DFT results

Q: What does rev-vdW-DF2 give for GeSi6C3 (R3m)?
A: The E_f is 0.22 eV atom⁻¹.